Simulation summary

compound & system & functional & remark & stable charge state across the In$_{0.5}$Ga$_{0.5}$As band gap [e] \\
\hline
As_Ga defect near the Al$_2$O$_3$/In$_{0.5}$Ga$_{0.5}$As(001) interface with cation termination & interface 2: In$_{0.5}$Ga$_{0.5}$As(001)/Al$_2$O$_3$, lower In$_{0.5}$Ga$_{0.5}$As face, cation termination, 9.3 Å into In$_{0.5}$Ga$_{0.5}$As & r²SCAN & one site in one model; shallow levels aren't counted & 1 \\